ωB97M(2) with measured sublimation enthalpies run on reaction 1/2 [RuCl4]2(g) + 2 [AlH(CH3)2]2(g) → Ru(s) + 4 Al(CH3)2Cl(g) + 2 H2(g) (remark: the same calculation in ωB97M-V missed its lab check) finished: reaction enthalpy ΔH at T = 298 K = -5.72 eV
ωB97M(2) with measured sublimation enthalpies and rev-vdW-DF2's formation energy of the solid run on the reaction Ir(CH2CHCH2)3(g) + 1/2 [Al(N(CH3)2)3]2(g) → IrAl(s) + 3 CH3CHCH2(g) + 3 HCN(g) + 3 CH4(g) (remark: the same calculation in ωB97M-V missed its lab check) finished: reaction enthalpy ΔH at T = 298 K = 1.42 eV